First-principles data

Q: What does transition-state theory on HSE06-D3(BJ)//r2SCAN+rVV10 give for MoO2Cl2 adsorbed on a full inhibitor layer of 1,3-diisopropylimidazol-2-ylidene (bound by IiPr → IiPr*; 0.9 per nm²) on amorphous Al2O3 with 7.2 OH per nm² (1.11 nm² cell, gas at 10 Pa) (remark: not checked against measurements; one patch of a glass that a learned potential made; the slab has a lower form; with estimated vibrations)?
A: The log10 of the equilibrium fractional coverage by the intact molecule, ignoring reactions (400 °C) is -0.1.

Q: What does transition-state theory on rev-vdW-DF2//r2SCAN+rVV10 give for HfCl4 adsorbed on a full inhibitor layer of butyl(dimethylamino)dimethylsilane (bound by SiMe2(nBu)(NMe2) → SiC8H20N* + ½ H2; 2.0 per nm²), less one molecule per cell, on clean (110) facet of W (1.48 nm² cell, gas at 10 Pa) (remark: not checked against measurements; it binds more strongly between the inhibitors; with estimated vibrations)?
A: The log10 of the equilibrium fractional coverage by the intact molecule, ignoring reactions (250 °C) is -8.6.

Q: What does transition-state theory on optB88-vdW//r2SCAN+rVV10 give for Mo(CO)6 adsorbed on a full inhibitor layer of methanesulfonic acid (bound by MeSO3H → CH3SO3* + ½ H2; 5.9 per nm²), less one molecule per cell, on clean (110) facet of Mo (1.54 nm² cell, gas at 10 Pa) (remark: not checked against measurements; the reference layer relaxed to a lower form; with estimated vibrations)?
A: The log10 of the equilibrium fractional coverage by the intact molecule, ignoring reactions (250 °C) is -7.6.

Task: estimate the transition-state theory on HSE06-D3(BJ)//r2SCAN+rVV10 result for trichloro(cyclopentadienyl)hafnium adsorbed on a full inhibitor layer of acetic acid (bound by AcOH + NH2* → C2H3O2* + NH3; 4.3 per nm²), less one molecule per cell, on a-Si3N4 with 4.3 NH2/nm² and 4.3 NH/nm² (1.16 nm² cell, gas at 10 Pa) (remark: not checked against measurements; one patch of a glass that a learned potential made; the slab has a lower form; with estimated vibrations).
Answer: log10 of the equilibrium fractional coverage by the intact molecule, ignoring reactions (250 °C) -0.7

Task: estimate the transition-state theory on rev-vdW-DF2//r2SCAN+rVV10 result for MoCl5 adsorbed on a full inhibitor layer of acetic acid (bound by AcOH + OH* → C2H3O2* + H2O; 3.4 per nm²), less one molecule per cell, on amorphous SiO2 with 4.1 OH/nm² (1.45 nm² cell, gas at 10 Pa) (remark: not checked against measurements; one patch of a glass that a learned potential made; the slab has a lower form; with estimated vibrations).
Answer: log10 of the equilibrium fractional coverage by the intact molecule, ignoring reactions (400 °C) -6.7

Q: What does transition-state theory on ωB97M-V//r2SCAN+rVV10 give for tricarbonyl(trimethylenemethane)ruthenium adsorbed on a full inhibitor layer of bis(dimethylamino)dimethylsilane (bound by SiMe2(NMe2)2 + H* → SiC4H12N* + C2H7N; 1.7 per nm²), less one molecule per cell, on amorphous HfO2 with 6.7 OH/nm² (1.19 nm² cell, gas at 10 Pa) (remark: not checked against measurements; one patch of a glass that a learned potential made; with estimated vibrations)?
A: The log10 of the equilibrium fractional coverage by the intact molecule, ignoring reactions (250 °C) is -3.8.

Task: estimate the transition-state theory on optB88-vdW//r2SCAN+rVV10 result for RuO4 adsorbed on a full inhibitor layer of HCOOH (bound by HCOOH → CHO2* + ½ H2; 6.7 per nm²), less one molecule per cell, on bare Cu(111) (1.48 nm² cell, gas at 10 Pa) (remark: not checked against measurements; with estimated vibrations).
Answer: log10 of the equilibrium fractional coverage by the intact molecule, ignoring reactions (250 °C) 0.0

Task: estimate the transition-state theory on rev-vdW-DF2//r2SCAN+rVV10 result for MoCl5 adsorbed on a full inhibitor layer of trichloro(propyl)silane (bound by Si(nPr)Cl3 → SiC3H7Cl2* + Cl*; 1.7 per nm²) on clean TiN(100) surface (1.78 nm² cell, gas at 10 Pa) (remark: not checked against measurements; with estimated vibrations).
Answer: log10 of the equilibrium fractional coverage by the intact molecule, ignoring reactions (400 °C) 0.0

Task: estimate the transition-state theory on r2SCAN+rVV10 result for trichloro(cyclopentadienyl)hafnium adsorbed on H/Si(100)-(2×1) at one H per dimer atom (1.18 nm² cell, gas at 10 Pa) (remark: not checked against measurements).
Answer: log10 of the equilibrium fractional coverage by the intact molecule, ignoring reactions (250 °C) -9.9

Q: What does transition-state theory on optB88-vdW//r2SCAN+rVV10 give for MoCl5 adsorbed on a full inhibitor layer of ethanol (bound by EtOH + OH* → C2H5O* + H2O; 4.1 per nm²), less one molecule per cell, on amorphous TiO2 with 4.1 OH per nm² (1.46 nm² cell, gas at 10 Pa) (remark: not checked against measurements; one patch of a glass that a learned potential made; with estimated vibrations)?
A: The log10 of the equilibrium fractional coverage by the intact molecule, ignoring reactions (400 °C) is -3.8.

Task: estimate the transition-state theory on r2SCAN+rVV10 result for RuO4 adsorbed on NH2/NH3-terminated AlN(0001), with NH2 on 3/4 and NH3 on 1/4 of the topmost Al atoms (1.00 nm² cell, gas at 10 Pa) (remark: not checked against measurements; the polar slab has an unscreened field).
Answer: log10 of the equilibrium fractional coverage by the intact molecule, ignoring reactions (250 °C) -7.1

Q: What does transition-state theory on rev-vdW-DF2//r2SCAN+rVV10 give for Hf(NO3)4 adsorbed on a full inhibitor layer of aniline (bound by aniline → C6H6N* + ½ H2; 1.9 per nm²) on clean (0001) facet of Ru (1.57 nm² cell, gas at 10 Pa) (remark: not checked against measurements; with estimated vibrations)?
A: The log10 of the equilibrium fractional coverage by the intact molecule, ignoring reactions (250 °C) is 0.0.

Q: What does transition-state theory on optB88-vdW//r2SCAN+rVV10 give for HfCl4 adsorbed on a full inhibitor layer of 3-hexyne (bound by hexyne → C6H9* + ½ H2; 3.0 per nm²) on clean (111) facet of Pt (1.67 nm² cell, gas at 10 Pa) (remark: not checked against measurements; with estimated vibrations)?
A: The log10 of the equilibrium fractional coverage by the intact molecule, ignoring reactions (250 °C) is -7.4.

Task: estimate the transition-state theory on optB88-vdW//r2SCAN+rVV10 result for tetrakis(dimethylamido)hafnium adsorbed on a full inhibitor layer of ethanol (bound by EtOH + OH* → C2H5O* + H2O; 3.4 per nm²), less one molecule per cell, on amorphous MoO3 with 4.1 OH/nm² (model of the native oxide on Mo) (1.46 nm² cell, gas at 10 Pa) (remark: not checked against measurements; a structure isn't fully relaxed; one patch of a glass that a learned potential made; with estimated vibrations).
Answer: log10 of the equilibrium fractional coverage by the intact molecule, ignoring reactions (250 °C) 0.0

Task: estimate the transition-state theory on optB88-vdW//r2SCAN+rVV10 result for HfCl4 adsorbed on a full inhibitor layer of acetic acid (bound by AcOH → C2H3O2* + ½ H2; 6.8 per nm²) on clean (0001) facet of Co (1.47 nm² cell, gas at 10 Pa) (remark: not checked against measurements; with estimated vibrations).
Answer: log10 of the equilibrium fractional coverage by the intact molecule, ignoring reactions (250 °C) -9.1